DFT results

When an O atom (bonded to 2 In and 1 Ga; 2.94 Å from the defect) at an O vacancy (charge 0; the missing O was bonded to 1 In and 2 Ga; nearest metals Ga at 1.7 Å, In at 2.0 Å, Ga at 2.1 Å, Ga at 3.0 Å and Zn at 3.3 Å) in melt-quenched amorphous InGaZnO₄ (quench rate 270 K/ps) is calculated with LAK on r²SCAN geometries (remark: such values missed their lab check; a learned potential made the glass), the C_Q (e²qQ/h) of ¹⁷O is 3.72 MHz.